Task: estimate the vdW-DF3-opt1 result for substitutional Ge on the Sn site in Sn2Ir [Fm-3m, no. 225] (doped with 6.25% germanium).
Answer: average DOS within approximately ±0.4 eV of the Fermi level 0.455 states/eV per atom

Task: estimate the DFT-PBEsol result for a neutral Pd-on-Al antisite (12-fold site) in Al6Pd4Ca [P-6m2, no. 187] (33-atom simulation cell).
Answer: average DOS within approximately ±0.4 eV of the Fermi level 0.384 states/eV per atom

Task: estimate the MS1 result for a neutral Ni-on-Cr antisite in Ni4CrZr [F-43m, no. 216] (24-atom simulation cell) (remark: not the ground state).
Answer: average DOS within approximately ±0.4 eV of the Fermi level 0.792 states/eV per atom, spin polarization near EF -1.40 %, net spin magnetisation per cell 16.91 μ_B and largest on-site spin moment 3.492 μ_B

Task: estimate the DFT (r2SCAN) result for the neutral Zr vacancy in Zr6CN2 [P-31m, no. 162] (27-atom simulation cell).
Answer: average DOS within approximately ±0.4 eV of the Fermi level 0.722 states/eV per atom

Q: What does DFT-PBEsol give for Ni2PdPt2Fe5 [P4mm, no. 99]?
A: The average DOS within approximately ±0.4 eV of the Fermi level is 0.843 states/eV per atom, the spin polarization near EF is -46.25 % and the largest on-site spin moment is 2.809 μ_B.

Q: What does DFT-PBEsol give for a neutral Sn-on-Co antisite in SnCoLa5 [P4/mmm, no. 123] (28-atom simulation cell)?
A: The average DOS within approximately ±0.4 eV of the Fermi level is 1.062 states/eV per atom.

Task: estimate the r2SCAN+D3(BJ) result for substitutional Si on the C site (site 3 of 3) in Ti8C5 [R-3m, no. 166] (1/10 substitution) (remark: doubtful: the average over energy may be far from the value at the Fermi level itself, and can even change the other way).
Answer: average DOS within approximately ±0.4 eV of the Fermi level 0.495 states/eV per atom

Task: estimate the hybrid DFT (HSE06) result for substitutional Pd on the Pt site (5-fold site) in GaPt2La [Pnma, no. 62] (1/16 substitution).
Answer: average DOS within approximately ±0.4 eV of the Fermi level 0.412 states/eV per atom

Q: What does DFT-PBEsol give for the neutral Ga vacancy in Ga2Pt3Sr [P6/mmm, no. 191] (36-atom simulation cell)?
A: The average DOS within approximately ±0.4 eV of the Fermi level is 0.336 states/eV per atom.

Task: estimate the DFT (r2SCAN) result for substitutional In on the Mg site in Al3Pt4MgCa2 [P-4m2, no. 115] (1/4 substitution).
Answer: average DOS within approximately ±0.4 eV of the Fermi level 0.451 states/eV per atom

Task: estimate the DFT-PBEsol result for PdCo9B4P2 [Cmme, no. 67] (middle impurity pair).
Answer: average DOS within approximately ±0.4 eV of the Fermi level 0.930 states/eV per atom, spin polarization near EF -10.44 %, net spin magnetisation per cell 3.471 μ_B, largest on-site spin moment 0.455 μ_B and pair interaction energy (negative = attractive) -0.107 eV

Task: estimate the HSEsol result for Ta substituting for Pt in CoPt3 [Pm-3m] (1 in 24).
Answer: average DOS within approximately ±0.4 eV of the Fermi level 0.460 states/eV per atom, spin polarization near EF -2.81 % and largest on-site spin moment 2.491 μ_B

Q: What does hybrid DFT (HSE06) give for the neutral Mg vacancy (4-fold site) in Sn2Mg2Sr [P4/nmm, no. 129] (30-atom simulation cell)?
A: The average DOS within approximately ±0.4 eV of the Fermi level is 0.264 states/eV per atom.

Q: What does AM05 give for CoTa [Cmcm, no. 63]?
A: The average DOS within approximately ±0.4 eV of the Fermi level is 1.137 states/eV per atom.

Q: What does DFT-PBEsol give for substitutional Pt on the Au site (site 4 of 5) in AlAu14Mg [P4/mmm, no. 123] (1/28 substitution)?
A: The average DOS within approximately ±0.4 eV of the Fermi level is 0.325 states/eV per atom.

Q: What does optB88-vdW give for substitutional Lu on the La site in ZnIrYLa [F-43m, no. 216] (1/8 substitution)?
A: The average DOS within approximately ±0.4 eV of the Fermi level is 0.581 states/eV per atom.

Task: estimate the HSEsol result for a neutral Ta vacancy (next to 12 Cr, 3 Ga and 1 Ta) in Ta3Cr8Ga [P3m1] (36-atom cell).
Answer: average DOS within approximately ±0.4 eV of the Fermi level 0.604 states/eV per atom

Q: What does DFT (LDA) give for Bi3In13 [Amm2, no. 38]?
A: The average DOS within approximately ±0.4 eV of the Fermi level is 0.476 states/eV per atom.

Task: estimate the HSE03 result for Ti substituting for W (14-fold site) in W [Pm-3n] (3.12% Ti).
Answer: average DOS within approximately ±0.4 eV of the Fermi level 0.360 states/eV per atom

Q: What does r2SCAN+SOC give for substitutional Au on the Ti site in B11 AgTi (1/16 substitution)?
A: The average DOS within approximately ±0.4 eV of the Fermi level is 0.608 states/eV per atom.

Q: What does optPBE-vdW give for substitutional Hf on the Ti site (next to 1 Ti, 12 V and 3 Zr) in ordered Zr0.25Ti0.75V2 [P3m1, no. 156] (1/9 substitution)?
A: The average DOS within approximately ±0.4 eV of the Fermi level is 1.679 states/eV per atom.

Q: What does DFT (r2SCAN) give for substitutional In on the Ag site in AgPt4Ca [F-43m, no. 216] (1/8 substitution) (remark: doubtful)?
A: The average DOS within approximately ±0.4 eV of the Fermi level is 0.483 states/eV per atom.

Q: What does hybrid DFT (HSE06) give for the neutral Cu vacancy (next to 10 Cu) in Cu11CaSi [P-1, no. 2] (26-atom simulation cell)?
A: The average DOS within approximately ±0.4 eV of the Fermi level is 0.245 states/eV per atom.

Q: What does DFT-PBEsol give for Zr8Ti3HfN4 [C2/m, no. 12]?
A: The average DOS within approximately ±0.4 eV of the Fermi level is 0.698 states/eV per atom and the mixing energy relative to HfZr2N and TiZr2N in the Immm structure is 7.752 meV per atom.